Compound; Case; Theory; Result
gaseous InMe2(StBu)⁺; doublet, cation of: (tert-butanethiolato)dimethylindium; ωB97X-D3(BJ); "distance between the central In atom and a coordinating C atom 2.100 Å; R_In–S 2.639 Å; C-In-C bond angle 155 °; angle C-In-S 102 °"
gaseous In(dmp); dmp: 3-dimethylaminopropyl; PBE0-D3(BJ); "distance from the central In to the ligand C atom 2.276 Å; distance from the central In to the ligand N atom 2.573 Å; IAO atomic charge at the In center 0.24 e; q(In) of the central atom from Bader analysis 0.47 e"
insertion channel of the gas-phase SiH₂ + In(CH₃)₃ reaction leading to In(SiH₂CH₃)(CH₃)₂; -; ωB97X-D3(BJ); "In–C distance in the product (broken bond) 3.72 Å; In–C Mayer bond order in the product (broken bond) 0.00; new In–Si bond length in the product 2.55 Å; Mayer bond order of the product's new indium–silicon bond 0.91; new Si–C bond length in the product 1.88 Å; Mayer bond order of the product's new silicon–carbon bond 1.10"
gaseous InPhCl2⁺; doublet, cation of: dichloro(phenyl)indium; ωB97X-D3(BJ); "distance between the central In atom and a coordinating C atom 2.156 Å; distance between the central In atom and a coordinating Cl atom 2.270 Å; smallest angle between In–C and In–Cl bonds at the same In atom 113 °; widest C–In–Cl angle 117 °; Cl-In-Cl bond angle 130 °"